SrPdIrAl₅ (Imm2)
functional: r2SCAN+rVV10
density of states within about 0.2 eV of the Fermi level: 0.383 states/eV per atom

La₂GaAl₂Sb (P6̄m2)
functional: HSEsol
density of states within about 0.2 eV of the Fermi level: 0.180 states/eV per atom

CoAu₅Ga₂Bi₂ (P3m1)
functional: mBEEF
density of states within about 0.2 eV of the Fermi level: 0.450 states/eV per atom

Mn₃Pt₅ (P4/mmm)
functional: r²SCAN
remark: not the ground state
density of states within about 0.2 eV of the Fermi level: 0.465 states/eV per atom
spin polarisation near the Fermi level: 18.79 %
shear modulus (Hill average): 72.61 GPa
Young's modulus (Hill average): 193.7 GPa
elastic constant C11: 321.3 GPa
elastic constant C12: 104.2 GPa

In₂S₂Te (R3m), -1.5% strain applied along the [0001] axis
functional: r2SCAN+D3(BJ)
density of states within about 0.2 eV of the Fermi level: 0.225 states/eV per atom
energy relative to the unstrained cell: 0.561 meV/atom
uniaxial stress, positive in tension: -0.518 GPa

La₃Pd₂Ge₄ (C2/m), +1% strain applied along the [010] axis
functional: r²SCAN
density of states within about 0.2 eV of the Fermi level: 0.511 states/eV per atom
energy relative to the unstrained cell: 0.664 meV/atom
uniaxial stress, positive in tension: 0.866 GPa

Zr₄InCdC₂ (P6̄m2)
functional: r²SCAN
density of states within about 0.2 eV of the Fermi level: 0.506 states/eV per atom

SrAu₃Ge (P4/nmm)
functional: GAM
density of states within about 0.2 eV of the Fermi level: 0.436 states/eV per atom

VPt₇ (Fm3̄m)
functional: PBEsol+SOC
density of states within about 0.2 eV of the Fermi level: 1.366 states/eV per atom
largest spin moment on one atom: 1.241 μB
largest orbital moment on one atom, in size: 0.062 μB

Ta (Pm3̄n)
functional: r²SCAN
density of states within about 0.2 eV of the Fermi level: 0.753 states/eV per atom

HfTiGe (P4/nmm)
functional: rMS-RPBEl
density of states within about 0.2 eV of the Fermi level: 0.774 states/eV per atom

CaBiF₆ (C2/m)
functional: MS-PBEl
density of states within about 0.2 eV of the Fermi level: 0.572 states/eV per atom

Nb₄GaC₂ (R3̄m)
functional: HSE06
density of states within about 0.2 eV of the Fermi level: 0.342 states/eV per atom

LiAg₂BiSe₄ (I4̄)
functional: SOGGA
density of states within about 0.2 eV of the Fermi level: 0.367 states/eV per atom

Pb2ZnTcO6 (I4/m)
functional: OFR2
remark: doubtful: a missing or small moment may come from starting with too little spin, or none
density of states within about 0.2 eV of the Fermi level: 0.455 states/eV per atom

TiC (Cmmm)
functional: SCAN+rVV10
density of states within about 0.2 eV of the Fermi level: 0.258 states/eV per atom
mean Fermi velocity: 5.404 10⁵ m/s